Computed values

DFT-LDA gives monoclinic P21/c HfO2 with 12.5% cation-site Tb doping and 3.12% of O sites vacant for charge compensation (stress-free, one quasi-random Hf28Tb4O62 cell) (remark: not checked against measurements) a shortest pseudocubic lattice parameter of 5.103 Å, an intermediate edge length of the pseudocubic cell of 5.162 Å and a longest pseudocubic lattice parameter of 5.251 Å.
DFT-LDA gives TiO2:La,Ta (rutile, 1 La_Ti + 1 Ta_Ti in 16 f.u.) (lowest arrangement found, stress-free, space group P1, the ideal rutile cell's axes a ≤ b) (remark: the same calculation in PBEsol on the r2SCAN+rVV10 structure missed its lab check; the rutile cell is partly reconstructed; the rutile cell can't hold a distortion that may lower it) a high-frequency dielectric constant along a of 6.84, an ε∞ (E ∥ b) of 6.92 and an ε∞ (E ∥ c) of 8.02.
r2SCAN on HSE06 geometries gives La on Hf's site next to a vacancy of O in monoclinic HfO2 (space group P21/c) (charge +2, spin 1/2, on the O site with 3 Hf at a mean 2.08 Å, about C1 symmetry, nucleus: Hf with 7 O at 2.04 to 2.21 Å, 2.19 Å from the atom with the most spin) (remark: the isotropic part lacks core polarization) a Hf-177 isotropic HFCC of -14.1 MHz and a ¹⁷⁷Hf anisotropic hyperfine parameter b (A∥ = a + 2b) of -0.68 MHz.
optB88-vdW//rev-vdW-DF2 predicts that the reaction Ti(CH3CH(CH3)O)* + H* → Ti* + CH3CH(CH3)OH* on Al-terminated Al3Ti(110) (remark: the same calculation in rev-vdW-DF2 missed its lab check; only an estimate, as no saddle converged) has a ΔE‡ from the separately adsorbed reactants of 2.23 eV.